A surface O atom (bonded to Si, and to Si of the adsorbate; 0.4 Å below the adsorbate-free surface's top heavy atom) beside the adsorbed product of the step O-SiCl3* + H2O → O-SiCl2(OH)* + HCl (earlier: SiCl4 binds at O-H and loses Cl as HCl) on non-crystalline SiO$_2$ carrying 4.1 OH per nm² of surface (coverage 0.69 × 10¹⁴ cm⁻²) was studied in PBEsol ΔSCF on r²SCAN+rVV10 geometries (remark: its lab check passed, but had no case like this; one small patch, and a learned potential made the glass; the surface is metastable, as it has a lower form; the product may have lower forms), where its BE(O 1s) relative to E$_{vac}$ of the surface prior to adsorption (single-line experimental calibration) equals 538.27 eV and its O 1s chemical shift referenced to the substrate's own O 1s line equals 0.11 eV.
A surface O atom (bonded to 2 Hf, and to C of the adsorbate; 1.8 Å below the adsorbate-free surface's top heavy atom) beside reacted CH2 (turned into CH3 (with H from the slab, on O)) on non-crystalline HfO$_2$ carrying 6.7 OH per nm² of surface (coverage 0.84 × 10¹⁴ cm⁻²) was studied in PBEsol ΔSCF on r²SCAN+rVV10 geometries (remark: its lab check passed, but had no case like this; one small patch, and a learned potential made the glass; other products may be lower), where its BE(O 1s) relative to E$_{vac}$ of the surface prior to adsorption (single-line experimental calibration) equals 536.00 eV and its O 1s chemical shift referenced to the substrate's own O 1s line equals 1.49 eV.
A surface O atom (bonded to H and 2 Al, and to Zr of the adsorbate; donating 2 H bonds to O; level with the adsorbate-free surface's top heavy atom; one of 3 alike) beside intact adsorbed ZrF4 on hydroxylated α-Al2O3(0001), with 15.3 bridging OH per nm² (coverage 0.73 per nm²) was studied in HSE06 ΔSCF on r²SCAN+rVV10 geometries (remark: its lab check passed, but had no case like this), where its BE(O 1s) relative to E$_{vac}$ of the surface prior to adsorption (single-line experimental calibration) equals 535.91 eV and its O 1s chemical shift referenced to the substrate's own O 1s line equals 1.76 eV.
An O atom (in C4CrO4; bonded to C, and to Ru of the surface; O-C 1.21 Å, O-surface Ru 2.24 Å) of reacted Cr(CO)6 (split into C4CrO4 (on Ru) and 2 × CO (on Ru)) on adsorbate-free Ru(0001) (coverage 0.99 × 10¹⁴ cm⁻²) was studied in r²SCAN ΔSCF on r²SCAN+rVV10 geometries (remark: its lab check passed, but had no case like this; other products may be lower), where its O 1s XPS peak position on a Fermi-referenced binding-energy scale calibrated with one measured line equals 531.34 eV.